Computed values

At the r2SCAN on r2SCAN+rVV10 geometries level, the reaction Y-O + NH3 → Y-NH2 + H-O of one molecule with one Y-O bond in Y$_2$O$_3$ in the amorphous state (at one representative 2.16 Å Y–O bond, attacked Y coordinated by 6 O, leaving O by 4 Y at 87°, 100° and 105° to that bond) (remark: barely checked against measurements; a learned potential made the glass; other bonds change too; probably about 0.2 eV too low, to judge by coupled cluster on molecules; the search is unsure in glasses with a metal; the attacked bond doesn't fully break; includes a lasting rearrangement of the glass) shows a relative TS energy ΔE$_{TS}$ (w.r.t. the gas-phase reactant and guest-free glass) of 1.89 eV.
At the PBEsol ΔSCF on r2SCAN+rVV10 geometries level, a C atom (in C12H10Co2O6; bonded to O, C and 2 Co) of reacted dicobalt hexacarbonyl tert-butylacetylene (rearranged) on p(2×1)-O/Mo(110) (0.5 ML, threefold hollow) (surface coverage 0.55 nm⁻²) (remark: not checked against measurements; other products may be lower) shows a core-level C 1s binding-energy shift (relative to C bonded to O and Co in gaseous CCTBA, a mean over 6 such atoms, after adding the adsorbate-free surface's work function) of -2.61 eV.
According to PW6B95-D3(BJ)//ωB97X-D3(BJ), the product complex of the gas-phase protolysis TaH2(CH3O)3 + H2 → TaH3(CH3O)2 + CH3OH (singlet) (remark: not checked against measurements) has an enthalpy minus the summed enthalpies of the isolated reactants, all at 298 K of 82.9 kJ/mol.
According to PBEsol + Kubo-Greenwood, randomly placed Nb atoms on Sc sites in Al3Sc [Pm-3m] (12.0 per 100 lattice sites, or 48% of the Sc sites, atoms at rest, averaged over directions) has a residual electrical resistivity of 43.0 μΩ·cm and a residual resistivity per unit defect concentration of 3.6 μΩ cm per % of sites.
At the r²SCAN level, an H atom (neighbours In at 1.74 Å (which has 4 O); nearest O at 2.60 and 2.67 Å) at an O vacancy with one H 2.1 Å away (charge -1; as H on metal; the missing O was bonded to 2 In and 1 Ga; the metals nearest to the vacant site are Ga at 1.6 Å, In at 2.0 Å, In at 2.2 Å, In at 3.7 Å and Ga at 3.7 Å) in amorphous In-Ga oxide (In:Ga = 1:1) (remark: such values missed their lab check, which had only other elements; a learned potential made the glass; it may ionize in a larger cell; metals trap two of the electrons, and in HSE06 such forms are almost never as stable as charge +1) shows a ²H quadrupole coupling constant C_Q of 0.058 MHz and a η$_Q$ of 0.17.
At the HSE06 + transition-state theory with r2SCAN prefactors level, an interstitial N2 molecule in amorphous Ga-Zn oxide (Ga:Zn = 2:1) (mean over sites beside voids) (remark: a learned potential made the glass; not checked against measurements; a lower hop is often missed; one hop doesn't show how mobile it is) shows a log₁₀(k/s⁻¹) of the lowest-barrier N$_2$ migration hop at 100 °C, q = 0 of -6.9, a log₁₀(k/s⁻¹) of the lowest-barrier N$_2$ migration hop at 250 °C, q = 0 of -1.4 and a log₁₀(k/s⁻¹) of the lowest-barrier N$_2$ migration hop at 400 °C, q = 0 of 1.6.
At the r2SCAN+rVV10 level, a Pca2_1 Hf$_{0.5}$Zr$_{0.5}$O$_2$(111) ferroelectric capacitor with Rh(111) electrodes under short-circuit boundary conditions (10 cation planes thick, ordered alloy, fcc Rh strained to fit the film, abrupt single-domain model, polarization relative to cubic fluorite, at the interface P points toward) (remark: not checked against measurements) shows a number of contacts per unit area between film Hf and electrode Rh atoms of 13.3 per nm², a length of the shortest contact between hafnium in the film and rhodium in the electrode of 2.91 Å and a mean contact distance between the film's hafnium and the electrode's rhodium atoms of 3.24 Å.
According to r²SCAN, Ga-core undissociated 60° dislocation with Si on the As site, in cubic AsGa [#216] (Burgers vector 1/2⟨110⟩, line along ⟨110⟩, glide plane (111), core structure: glide set, with a 5/7 ring and a single period, one defect per 16.0 Å of line) has a Si nearest-neighbour distance at the dislocation core (q = -1) of 2.39 Å, a Loewdin partial charge of the silicon atom at the dislocation core, for overall defect charge -1 of -0.05 e, a separation between the most favourable binding site and the centre of the dislocation core in charge state -1 of 3.4 Å and an excess Voronoi volume of its most stable site in the clean dislocation core, for charge state -1 of 15.2 %.
According to PBEsol on r2SCAN geometries, Pd replacing vanadium in trigonal NV$_2$ [#162] (rich limits from the elemental reference phases or the onset of spontaneous vacancy formation, neglecting secondary compound phases) (remark: not checked against measurements) has a dissolution energy of Pd from bulk Pd (V-rich) of 2.97 eV and a dissolution energy of Pd from bulk Pd (N-rich) of 1.29 eV.
At the r2SCAN+rVV10//rev-vdW-DF2 level, the reaction Hf(N(CH3)2)3(NH3)(Cp)* → Hf(N(CH3)2)3(Cp)* + NH3* on Hf/N-terminated HfN(100) (remark: this method puts whole depositions too far uphill) shows a surface reaction energy ΔE, each adsorbate in its own cell of -0.55 eV.
According to PBEsol on HSE06 geometries, Sn on Si's site next to Sn on Si's site in alpha-quartz SiO2 [P3221] (charge -1, spin 1/2, about C1 symmetry, nucleus: Sn with 4 O at 1.93 to 1.97 Å, part of the defect, 1.97 Å from the atom with the most spin) (remark: a lower, rearranged state exists; the isotropic part lacks core polarization) has an a$_{iso}$(¹¹⁹Sn) of -2688 MHz and an anisotropic part (A∥ − a)/2 of the ¹¹⁹Sn hyperfine interaction of -51.1 MHz.
At the r²SCAN level, a Ga atom (bonded to 4 O; 3.16 Å from the defect) at an O vacancy holding one H (charge -1; as H on metal; the missing O was bonded to 1 Ga and 3 Zn; nearest metals Ga at 1.6 Å, Zn at 1.8 Å, Zn at 2.1 Å, Zn at 2.7 Å and Ga at 3.2 Å) in a-Ga-Zn-O (cation ratio Ga:Zn = 1:5) (remark: not checked against measurements; a learned potential made the glass; metals trap two of the electrons, and in HSE06 such forms are almost never as stable as charge +1; without the cell's charged background, about 0.2 eV higher per unit of positive charge; with the core hole its sign may differ) shows an initial-state Ga 1s core-level binding energy shift relative to the Ga average in the defect-free film of -0.27 eV and a ΔE$_B$(Ga 1s, initial state) with respect to the same site in the defect-free cell of 0.02 eV.
At the HSE level, In on Hf's site near the interface of amorphous HfO2 on amorphous InGaZn4O7 (2.6 Å into the amorphous HfO2 from interface 1, at a site bonded to 7 O) (remark: one site in one model; includes a wider rearrangement of the stack; involves a charge at which the stack's own anions bond to each other; this method missed its lab check; includes rebonding) shows a ΔQ (+1/-1) of 13.1 amu^½ Å.
At the r²SCAN level, an O atom (bonded to 1 In and 3 Zn; 2.84 Å from the defect) at interstitial H (charge -1; as a hydroxyl; nearest metals Zn at 2.5 Å, Zn at 2.6 Å, Zn at 2.6 Å, Zn at 2.7 Å and In at 2.7 Å) in amorphous In-Zn oxide (In:Zn = 1:5) (remark: such values missed their lab check; a learned potential made the glass; it may ionize in a larger cell; metals trap two of the electrons, and in HSE06 such forms are almost never as stable as charge +1; includes a lasting rearrangement of the glass) shows a ¹⁷O quadrupole coupling constant (C_Q) of 2.57 MHz and a η$_Q$ of 0.76.
According to HSE, diffusion of the O self-interstitial along the (101) twin boundary in monoclinic HfO2 (in the -2 charge state) (remark: the same calculation in r2SCAN missed its lab check; no finite-size charge correction) has a barrier height for diffusive migration along [010] of 0.75 eV, a barrier height for diffusive migration along [-101] of 0.58 eV and a lowest-direction migration energy relative to bulk of 0.34 eV.
According to r2SCAN with HSE06 band edges, a Zn interstitial defect in luzonite Ga$_{0.75}$Al$_{0.25}$As [#215] (alloy with ordered site occupancies, growth conditions best suited to forming the defect, μ_Zn − μ_Zn(elemental) = 0 eV) (remark: a lower state may be missing; not checked against measurements) has a defect formation energy at the valence band maximum (q = +2) of 0.77 eV and a defect formation energy at the valence band maximum (q = +1) of 1.69 eV.
According to transition-state theory with Eckart tunneling on ωB97M-V//ωB97X-D3(BJ), the gas-phase EtCp protonolysis (EtCp)Rh(CO)2 + PH$_3$ → Rh(PH$_2$)(CO)$_2$ + EtCpH (EtCpH: 1-ethylcyclopentadiene) (remark: this method missed its lab check on rates) has a common logarithm of the limiting high-pressure reaction probability per collision at 100 °C of -19.2, a common logarithm of the limiting high-pressure reaction probability per collision at 200 °C of -16.1, a common logarithm of the limiting high-pressure reaction probability per collision at 300 °C of -14.1 and a common logarithm of the limiting high-pressure reaction probability per collision at 400 °C of -12.7.
At the r2SCAN on HSE06 geometries level, a complex of Ga replacing Al and an Al vacancy in alpha-Al$_2$O$_3$ [#167] (charge 0, spin 3/2, about C1 symmetry, nucleus: O with 3 Al at 1.87 to 1.94 Å, 3.23 Å from the atom with the most spin) (remark: a state with opposed spins is lower; the ground state is unsure) shows a ¹⁷O quadrupolar coupling constant C$_Q$ of -11.4 MHz and a Voronoi atomic spin population ρ of 0.702 electrons.
At the r²SCAN level, titanium-doped In$_2$O$_3$ (Ia-3) containing 4.8×10²⁰ cm⁻³ of substitutional Ti_In (1.56% of that sublattice) (q = 0 dopants repeated periodically, site bonded to 6 O, r2SCAN lattice constants of the undoped host, site point group 2) (remark: not checked against measurements; another form is close in energy, and other methods may prefer it) shows an interatomic distance from Ti averaged over its first nearest neighbors (1NN) of 2.022 Å, a shortest Ti nearest-neighbor distance of 1.937 Å, a length of the longest bond between titanium and its nearest neighbours of 2.157 Å, a Ti displacement from the substitutional site of 0.03 Å, a mean NN distance d$_{NN}$ of the replaced atom (undoped host) of 2.189 Å and a direction-averaged linear strain of the lattice at zero stress of -0.039 %.
According to r2SCAN on HSE06 geometries, a complex of Fe replacing Ga and interstitial N in GaN (charge -1, spin 3/2, about Cs symmetry, nucleus: Ga with 4 N at 1.86 to 1.94 Å, 3.35 Å from the atom with the most spin, mean of 2 alike) (remark: the isotropic part lacks core polarization; in a test radical the isotropic part was over 25% off the all-electron value) has an A$_{iso}$(⁶⁹Ga) of 23.1 MHz and a b(⁶⁹Ga) (axial hf term, A∥ = a + 2b) of 1.31 MHz.
According to GGA-PBEsol, a triangular 15-atom Ir island on the (111) surface of Ir [Fm-3m] (unreconstructed, one layer high on the crystal's own sites, 6×6 cell, bounded by B steps (triangular microfacets)) has a work function of 5.1 eV.
According to rev-vdW-DF2, Ru(PhEt) adsorbed on Ru(10-15) precovered with 13.3 O per nm² (1.35 nm² cell, PhEt: ethylbenzene) (remark: the search may have missed a lower arrangement of the layer) has a shortest bond from adsorbate Ru to surface Ru of 2.75 Å, a largest C-C bond length inside the adsorbate of 1.53 Å and a longest ruthenium-carbon bond length in the adsorbate of 2.29 Å.
According to RPBE//rev-vdW-DF2, Al(CH3)2Cl adsorbed on Al-terminated RuAl(100) precovered with 1.9 chd per nm² (1.61 nm² cell, chd: 1,3-cyclohexadiene) (remark: the same calculation in rev-vdW-DF2 missed its lab check on clean surfaces) has an adsorption energy E$_{ads}$ (negative = bound) of -0.48 eV.
According to LAK on r2SCAN geometries, an O atom (bonded to 1 Ga and 3 Zn; 3.11 Å from the defect) at an O vacancy with one H 4.0 Å away (charge -1; as H on metal; the missing O was bonded to 2 Ga and 2 Zn; the metals nearest to the vacant site are Ga at 1.3 Å, Zn at 1.8 Å, Zn at 2.0 Å, Zn at 3.1 Å and Ga at 3.6 Å) in amorphous oxide with a metal composition of In:Ga:Zn = 1:3:6 (remark: such values missed their lab check; a learned potential made the glass; metals trap two of the electrons, and in HSE06 such forms are almost never as stable as charge +1; includes a lasting rearrangement of the glass) has a ¹⁷O quadrupole coupling constant (C_Q) of 2.15 MHz.